At the r²SCAN level, a dilute Ag solute in MnCo8 (space group I4/mmm) shows an Ag solution enthalpy of 1.17 eV, an enthalpy of dissolution per Ag atom at saturation of 1.17 eV and a change in supercell volume due to one Ag atom of 3.3 Å³. At the r²SCAN level, silver dissolved at low concentration in Ta4SiC2 (space group Cmcm) shows an Ag solution enthalpy of 1.42 eV, an enthalpy of dissolution per Ag atom at saturation of 1.42 eV and a change in supercell volume due to one Ag atom of 5.1 Å³. According to r²SCAN, silver dissolved at low concentration in Ir3B2 (space group Fdd2) has an Ag solution enthalpy of 1.18 eV, an enthalpy of dissolution per Ag atom at saturation of 1.18 eV and a change in supercell volume due to one Ag atom of 2.4 Å³.